compound  symmetry  case  method  remark  theoretical largest eigenvalue gap in the neighborhood of the Fermi level [eV]  theoretical HOMO-LUMO energy gap ΔE_HL [eV]  measured
zinc-blende CdS  -  -  TPSS  -  1.238  1.238  band gap = 2.4 eV (zincblende, 300 K, direct)
inverse spinel Ga2MgO4  #74  zinc-on-gallium substitution (4-fold site), 1 of 16 replaced  PBE  doubtful: the moment doesn't fit the electron count, so bands are partly filled on this k-mesh  2.410  0.000  -